DFT results

| Crystal | Theory | Remark | Result |
|---|---|---|---|
| amorphous P0.3Si0.27Zn0.25Ba0.18Ox | DFT-r2SCAN | a learned potential made the glass | DC dielectric constant 7.57 |
| glassy Hf$_{0.47}$Si$_{0.31}$Zr$_{0.22}$O$_{1.15}$N$_{0.567}$ | r²SCAN+rVV10 | a learned potential made the glass | density 6.816 g/cm^3; Young's modulus 152 GPa; mean number of nearest neighbours around a cation 5.45; mean bond distance 2.036 Å; formation energy per atom -2.76 eV/atom |
| amorphous Sn42In29Zn29 oxide | DFT-r2SCAN | a learned potential made the glass | DC dielectric constant 14.7 |
| glassy (Nb$_2$O$_5$)$_{0.351}$(TiO$_2$)$_{0.649}$ | DFT-r2SCAN | a learned potential made the glass | DC dielectric constant 27.9 |
| glassy Ge$_{24}$Te$_{19.8}$Se$_{56.2}$ | a learned potential | - | density 4.342 g/cm^3; atomic density (N) 30.04 atoms/nm³; mean number of nearest neighbours per atom 2.504 |
| amorphous Co67B22Sc11 | DFT-r2SCAN | a learned potential made the glass | density 7.273 g/cm^3; mean number of nearest neighbours 12.0; mean bond distance 2.465 Å; formation energy per atom -0.0814 eV/atom |
| amorphous Fe67Ta19Ni14 | DFT-r2SCAN | a learned potential made the glass | density 10.32 g/cm^3; mean number of nearest neighbours 12.6; mean bond distance 2.643 Å; formation energy per atom 0.0902 eV/atom |
| amorphous Al41Hf36Zr23 oxynitride with 40% N | r²SCAN+rVV10 | a learned potential made the glass | density 6.486 g/cm^3; Young's modulus 159 GPa; mean number of nearest neighbours around a cation 5.22; mean bond distance 2.036 Å; formation energy per atom -2.67 eV/atom |